{"formula": "AlSiO3(OH)", "sg": "P21/c", "xc": "r2SCAN meta-GGA", "isochoric specific heat capacity (298 K) [J/(g K)]": 0.775}
{"formula": "Ba3Zr2VO9", "sg": "C2/m", "xc": "r2SCAN+U", "isochoric specific heat capacity (298 K) [J/(g K)]": 0.391}
{"formula": "Ca5Se4S", "sg": "Immm", "xc": "r2SCAN+rVV10", "isochoric specific heat capacity (298 K) [J/(g K)]": 0.430}
{"formula": "CuCoF7", "sg": "Imma", "xc": "r2SCAN+U", "isochoric specific heat capacity (298 K) [J/(g K)]": 0.711}
{"formula": "Ba4SrO5", "sg": "I4/m", "xc": "r2SCAN meta-GGA", "isochoric specific heat capacity (298 K) [J/(g K)]": 0.325}
{"formula": "Cs2TeI6", "sg": "Fm-3m", "xc": "r2SCAN+rVV10", "isochoric specific heat capacity (298 K) [J/(g K)]": 0.192}
{"formula": "LaAgMgTe3", "sg": "P2_1/m", "xc": "r2SCAN+rVV10", "isochoric specific heat capacity (298 K) [J/(g K)]": 0.223}
{"formula": "La(CN2)F", "sg": "P21/m", "xc": "r2SCAN meta-GGA", "isochoric specific heat capacity (298 K) [J/(g K)]": 0.455}
{"formula": "BaSr2CrO5", "sg": "I4/mcm", "xc": "r2SCAN+U", "isochoric specific heat capacity (298 K) [J/(g K)]": 0.424}
{"formula": "Nd3Si2S8I", "sg": "C2/c", "xc": "r2SCAN meta-GGA", "isochoric specific heat capacity (298 K) [J/(g K)]": 0.352}
{"formula": "Sr6InCr(BO3)6", "sg": "R-3", "xc": "r2SCAN+U", "isochoric specific heat capacity (298 K) [J/(g K)]": 0.514}
{"formula": "RbScO2", "sg": "P6_3/mmc", "xc": "r2SCAN meta-GGA", "isochoric specific heat capacity (298 K) [J/(g K)]": 0.514}
{"formula": "SrCaCuO3", "sg": "C2/m", "xc": "r2SCAN meta-GGA", "isochoric specific heat capacity (298 K) [J/(g K)]": 0.527}
{"formula": "TiRuIrAl", "sg": "F-43m", "xc": "r2SCAN meta-GGA", "isochoric specific heat capacity (298 K) [J/(g K)]": 0.241}
{"formula": "Sr6(BP4O16)(PO4)", "sg": "I-4c2", "xc": "r2SCAN meta-GGA", "isochoric specific heat capacity (298 K) [J/(g K)]": 0.529}
{"formula": "CdGa2Cl8", "sg": "C2/m", "xc": "r2SCAN+rVV10", "isochoric specific heat capacity (298 K) [J/(g K)]": 0.473}